With DFT-LDA, we obtain for D022 TaAl₃ in I4/mmm (-1% uniaxial strain along [110]) a density of states within about 0.2 eV of the Fermi energy of 0.145 states/eV per atom, a strain energy per atom of 1.555 meV/atom and a σ (uniaxial, tension positive) of -3.421 GPa.
Calculations on NiSi₂ in I4/mcm with DFT-LDA yield a density of states within about 0.2 eV of the Fermi energy of 0.311 states/eV per atom.
With r2SCAN meta-GGA, we obtain for Hf2GeSiTe2 in P-4m2 (+3% biaxial strain in the (001) plane) (remark: doubtful: it relaxed to a cell whose proportions differ from the given one's by over 8%) a density of states within about 0.2 eV of the Fermi energy of 0.171 states/eV per atom, a strain energy per atom of 24.89 meV/atom and a mean in-plane normal stress in the tension-positive convention of 5.416 GPa.
Calculations on VCrN₂ in P4/mmm with DFT (PBEsol) (remark: doubtful) yield a density of states within about 0.2 eV of the Fermi energy of 0.632 states/eV per atom, an average Fermi velocity of 3.697 10⁵ m/s, a degree of spin polarisation around EF of -26.60 % and a maximum local spin moment of 2.110 μB.
Calculations on PtNiSi in F4̄3m (-1.5% biaxial strain in the (110) plane) with DFT (PBEsol) yield a density of states within about 0.2 eV of the Fermi energy of 0.488 states/eV per atom, an average Fermi velocity of 5.747 10⁵ m/s and a mean in-plane normal stress in the tension-positive convention of -3.920 GPa.
Calculations on WMoO4 in Cmmm with DFT (PBE) yield a density of states within about 0.2 eV of the Fermi energy of 0.311 states/eV per atom.
Calculations on L12 Ni₃Ge with DFT (PBEsol) (remark: doubtful) yield a density of states within about 0.2 eV of the Fermi energy of 0.500 states/eV per atom.
With DFT (PBEsol), we obtain for hexagonal close-packed Ti a density of states within about 0.2 eV of the Fermi energy of 1.065 states/eV per atom and an average Fermi velocity of 2.750 10⁵ m/s.
With DFT-LDA, we obtain for IrCuAl2 in P4/mmm (-2% biaxial strain in the (100) plane) a density of states within about 0.2 eV of the Fermi energy of 0.316 states/eV per atom.
Calculations on HgAg3 in Pm-3m with DFT (PBE) yield a density of states within about 0.2 eV of the Fermi energy of 0.268 states/eV per atom and an average Fermi velocity of 12.93 10⁵ m/s.
Calculations on Pb₃C₂Ge in P3m1 with PBE+SOC yield a density of states within about 0.2 eV of the Fermi energy of 0.227 states/eV per atom.
Calculations on NiAu₂InSn in P3m1 with DFT (PBE) (remark: doubtful) yield a density of states within about 0.2 eV of the Fermi energy of 0.428 states/eV per atom.
Calculations on TiVSi₂ in Pmmm with r2SCAN meta-GGA yield a density of states within about 0.2 eV of the Fermi energy of 0.639 states/eV per atom and an average Fermi velocity of 3.973 10⁵ m/s.
With DFT (PBEsol), we obtain for Pd₂AuIn in Fm3̄m a density of states within about 0.2 eV of the Fermi energy of 0.381 states/eV per atom and an average Fermi velocity of 8.985 10⁵ m/s.
Calculations on MoReS₆ in P4/m (at 2 GPa) with RPBE+SOC yield a density of states within about 0.2 eV of the Fermi energy of 0.351 states/eV per atom.
With AM05, we obtain for TiFe in Pm-3m a density of states within about 0.2 eV of the Fermi energy of 0.310 states/eV per atom and an average Fermi velocity of 4.554 10⁵ m/s.
Calculations on TaSiC₂ in P6₃mc with PBE+SOC yield a density of states within about 0.2 eV of the Fermi energy of 0.343 states/eV per atom.
With revTPSS, we obtain for L12 PtCu₃ (at 7.5 GPa) (remark: doubtful) a density of states within about 0.2 eV of the Fermi energy of 0.458 states/eV per atom and an average Fermi velocity of 5.232 10⁵ m/s.
Calculations on PbNbO₃ in Pm3̄m with DFT (PBE) yield a density of states within about 0.2 eV of the Fermi energy of 0.395 states/eV per atom.
Calculations on TaNbN in P4/nmm with PBE+SOC yield a density of states within about 0.2 eV of the Fermi energy of 0.575 states/eV per atom.
Calculations on NaTiNBr in R3m (-1% biaxial strain in the (11-20) plane) with DFT (PBE) yield a density of states within about 0.2 eV of the Fermi energy of 0.338 states/eV per atom, an average Fermi velocity of 1.839 10⁵ m/s, a degree of spin polarisation around EF of 48.40 % and a maximum local spin moment of 1.010 μB.
With DFT (PBEsol), we obtain for MnCoFe6 in Pmm2 a density of states within about 0.2 eV of the Fermi energy of 1.194 states/eV per atom.
With DFT (PBEsol), we obtain for La₂PtAuAl₆ in Cm (at 4 GPa) (remark: doubtful) a density of states within about 0.2 eV of the Fermi energy of 0.363 states/eV per atom.
Calculations on In₂AlP₂Sb in P3m1 with DFT (PBE) (remark: doubtful) yield a density of states within about 0.2 eV of the Fermi energy of 0.037 states/eV per atom.